DFT results

Task: estimate the r2SCAN molecular dynamics result for one impact of a neutral 25 eV Ar atom on fluorinated monoclinic HfO2(-111) surface with 18.3 F atoms per nm² (incident along the normal, aimed at a point 0.1 Å from the highest atom, which is F, on a line that passes 0.08 Å from F 1.8 Å above the top and 0.69 Å from Hf at the top, slab at 0 K) (remark: not checked against measurements; one trajectory, not a mean).
Answer: number of the slab's bonds left broken (between the atoms that remain, after relaxing) 11 and number of new bonds in the slab (between the atoms that remain, after relaxing) 5

Q: What does r2SCAN-D4//ωB97X-D3(BJ) give for the reaction CoF2(OH)(g) → CoF(OH)(g) + F(g) (remark: not checked against measurements)?
A: The bond dissociation energy at 0 K is 3.73 eV.